First-principles data

crystal  symmetry  case  method  remark  result
Cs3RbF4  Pm-3m  Ba substituting for Rb, 1 in 4  optB88-vdW  doubtful: it includes the strain energy of another functional's geometry  substitution energy 0.6 eV
Sn₄Se₅S₃  Cm  sheet, 3 monolayers  r²SCAN+D3(BJ)-ATM  doubtful  electron effective mass m* 0.35 m_e
Sn₃Si  P4̄m2  -  PBE  -  bulk modulus K 44 GPa
Mo3SeS2Te3  -  sheet  HSE06@PBE  doubtful  electron affinity (EA) 3.1 eV